{"compound": "β-Ga2O3", "system": "Zn_{Ga}-C_{O} pair, charge 0, spin 1/2, on the Ga site with 4 O at a mean 1.84 Å and the O site with 3 Ga at a mean 1.87 Å, about C1 symmetry, nucleus: Ga with 4 O at 1.81 to 2.00 Å, 2.85 Å from the atom with the most spin", "method": "DD-PBE0 on HSE06 geometries", "e²qQ/h for ⁶⁹Ga [MHz]": 45.8, "atomic spin population (Voronoi partitioning) [electrons]": 0.003}
{"compound": "GaN", "system": "F_{i}-Ge_{Ga} pair, charge +1, spin 1/2, about C1 symmetry, nucleus: Ga with 4 N at 1.95 to 1.97 Å, 2.65 Å from the atom with the most spin", "method": "hybrid DFT (HSE06)", "remark": "this charge is never the stable one", "e²qQ/h for ⁶⁹Ga [MHz]": -3.06, "η": 0.84, "atomic spin population (Voronoi partitioning) [electrons]": -0.001, "site-projected net spin of s character (PAW sphere) [electrons]": -0.002, "p contribution to the site's PAW-sphere spin magnetisation [electrons]": -0.005, "atomic d spin population ρd (PAW sphere) [electrons]": 0.003}